Simulation summary

thermal ALD of Ir on Ir(111) from Ir(acac)3, then AlH3(N(CH3)3), doses: 10 Pa for 2 s then 100 Pa for 10 s, with 5 s purges, acac: acetylacetonate by a mean-field microkinetic model on optB88-vdW//rev-vdW-DF2 (worse than guessing on published processes) (remark: this model missed its lab check; the model has no sink for the precursor's carbon, so any that stays limits growth; no growth of Ir, with solid C favoured; that may be false, as this functional puts deposition too far uphill) -> net Ir GPC at 100 °C 0.00 atoms/nm²